Calculated properties

transition-state theory on r²SCAN+rVV10 predicts that the reaction SiH2Cl2(g) → SiHCl2* + H* (dissociative adsorption) at the two atoms of one dimer (bare Si and bare Si) on otherwise Cl-terminated Si(001)-(2×1) (2.36 nm² cell) (remark: this method missed its lab check on barriers) has a log10 of the rate constant of crossing the barrier in s⁻¹ (from the adsorbed state, 800 °C) of 10.7 and a log10 of the rate constant of crossing the barrier in s⁻¹ (from the adsorbed state, 1000 °C) of 11.0.

transition-state theory on r²SCAN+rVV10 predicts that the reaction O-H* + VOCl3 → O-VOCl2* + HCl (first ligand exchange) on hydroxylated α-cristobalite SiO$_2$(101) with 4.9 single silanols per nm² (1.63 nm² cell) (remark: this method missed its lab check on barriers) has a log10 of the rate constant of crossing the barrier in s⁻¹ (from the adsorbed state, 300 °C) of 7.6 and a log10 of the rate constant of crossing the barrier in s⁻¹ (from the adsorbed state, 400 °C) of 8.2.

transition-state theory on HSE06-D3(BJ)//r²SCAN+rVV10 gives the reaction CH3* + H* → CH4(g) (recombinative desorption) at the two atoms of one dimer (Ge-CH3 and Ge-H) on otherwise clean Si(001)-2×1 (2.36 nm² cell) (remark: r2SCAN+rVV10 missed its lab check on barriers; a higher saddle may lie on the way; other bonds change too; the surface rearranged as it relaxed) a log10 of the rate constant of crossing the barrier in s⁻¹ (400 °C) of -2.8, a log10 of the rate constant of crossing the barrier in s⁻¹ (600 °C) of 1.0, a log10 of the rate constant of crossing the barrier in s⁻¹ (800 °C) of 3.4 and a log10 of the rate constant of crossing the barrier in s⁻¹ (1000 °C) of 5.0.

transition-state theory on RPBE//r²SCAN+rVV10 gives the etch step (*C)3Si(OH) + HF(g) + HF(g) → (*C)3SiF + HF(g) + H2O(g) (HF replacing OH, with a second HF as the proton's relay) on 4H-SiC(0001), with one OH on each top Si atom (0.98 nm² cell) (remark: r2SCAN+rVV10 missed its lab check on barriers; on the hexagonally stacked one of this polytype's two terraces) a log10 of the rate constant of crossing the barrier in s⁻¹ (from the adsorbed state, 25 °C) of -27.1, a log10 of the rate constant of crossing the barrier in s⁻¹ (from the adsorbed state, 250 °C) of -10.6 and a log10 of the rate constant of crossing the barrier in s⁻¹ (from the adsorbed state, 600 °C) of -2.0.